Calculated properties

A neutral Se self-interstitial in ordered W0.75Mo0.25S1.75Se0.25 (Pm) (24-atom supercell, referenced to the pure elements) was studied in HSE06 hybrid DFT (remark: doubtful: it includes the strain energy of another functional's geometry), where its defect formation enthalpy ΔHf equals 3.05 eV.

Within MACE-MPA-0 (machine-learned potential), Cd5S2SeTe2 (Cm) is found to have a K0 of 41 GPa.

C substituting for N (4-fold site) in Hf4N5 (I4/m) (1 in 20) was studied in r²SCAN+SOC (remark: doubtful: it includes the strain energy of another functional's geometry), where its substitution energy E_sub equals 2.58 eV.

Within HSE06 hybrid DFT, Pb3Sc4O9 (R-3m) is found to have a volume per atom of 14.0 Å3/atom.

A film with its surfaces parallel to the (100) planes of Y2GaSi2 (approximately 8 Å thick, indexed in the ordered unit cell, with La on the outermost Y sites) was studied in r2SCAN meta-GGA, where its electron work function equals 2.77 eV.

Zr2MoRh (P4/mmm) was studied in r²SCAN+D3(BJ)-ATM+SOC, where its density of states within about 0.4 eV of the Fermi energy equals 0.778 states/eV per atom.

A (0001) slab of indium(I) selenide (P63/mmc) (thickness t = 5.6 Å) was studied in DFT (PBEsol), where its specific surface energy equals 0.27 J m-2.

A neutral Hf-site vacancy (site 3 of 3) in Hf3Zr2TaN6 (P3m1) (48 atoms per supercell) was studied in DFT (PBEsol), where its density of states within about 0.4 eV of the Fermi energy equals 0.248 states/eV per atom.

Within optB88-vdW, La3NiIr2Zn3 (P-62m) is found to have a density of states within about 0.4 eV of the Fermi energy of 0.572 states/eV per atom.

Within AM05, a (010) slab of MgLa2Co2 (Immm) (thickness t = 8.6 Å) is found to have a density of states within about 0.2 eV of the Fermi energy of 1.195 states/eV per atom.

Within HSE06 hybrid DFT, ScAgGa (P-6m2) is found to have a density of states within about 0.4 eV of the Fermi energy of 0.442 states/eV per atom.

A (100) slab of CaZn2GaAl (Imm2) (thickness t = 10.2 Å) was studied in MACE-MPA-0 (machine-learned potential), where its specific surface energy equals 0.91 J m-2.

Within r2SCAN meta-GGA, ordered Hf2.5Zr0.5AlC (Amm2) is found to have an E_form of -0.71 eV atom⁻¹.

Ca2Ti3O8 (C2/m) was studied in r2SCAN meta-GGA, where its volume per atom equals 12.3 Å3/atom.

Within DFT-LDA, TlHgInBr3Cl3 (P1) (remark: doubtful: it includes the strain energy of another functional's geometry) is found to have a ΔH_mix relative to TlHgInCl6 (P312) and TlHgInBr6 (P312) of 2.073 meV atom⁻¹.

Within G0W0+BSE, potassium iodate (Pmn21) is found to have a BSE refractive index at 589 nm of 1.948. Experimentally, KIO3 (triclinic, P1) has a refractive index of 1.828 (single crystal, at 500 nm, middle principal value).

Within r²SCAN+SOC, a (100) slab of SrZn3 (Pmmn) (thickness t = 4.3 Å) is found to have an electron work function of 3.25 eV.

A film with its surfaces parallel to the (110) planes of MgYAuCu (roughly 7 Å in thickness, outermost Au sites occupied by Ag) was studied in HISS+SOC, where its computed bandgap energy equals 0.00 eV.

Re replacing Zr in zirconium monosulfide (P4/nmm) (substituted fraction x = 1/16) was studied in optB88-vdW, where its density of states within about 0.4 eV of the Fermi energy equals 0.498 states/eV per atom.

Within HSEsol+SOC, the (010) surface of BaHOBr (Pnma) (4.3 Å film) (remark: doubtful: it includes the strain energy of another functional's geometry) is found to have a specific surface energy of 0.30 J m-2.

A (110) slab of ZrTi4Co (P4/mmm) (thickness t = 6.3 Å) was studied in r2SCAN meta-GGA, where its density of states within about 0.2 eV of the Fermi energy equals 1.010 states/eV per atom, its degree of spin polarisation around EF equals 8.97 % and its max. atomic spin moment ms equals 1.306 μ_B.

Au substituting for Pt (next to 6 Te) in mitrofanovite Pt3Te4 (R-3m) (1 in 12) was studied in r2SCAN meta-GGA, where its density of states within about 0.4 eV of the Fermi energy equals 0.357 states/eV per atom.

Within r2SCAN meta-GGA, the (11-20) surface of PdZnF6 (R-3) (10.0 Å film) is found to have an average nearest-neighbour interatomic distance of 1.912 Å, a slab thickness between the outermost nuclei of 9.623 Å and a shortest interatomic contact of 1.870 Å.

KSrSb (P63/mmc) was studied in r²SCAN+SOC (remark: doubtful: it includes the strain energy of another functional's geometry), where its E_form equals -0.98 eV atom⁻¹.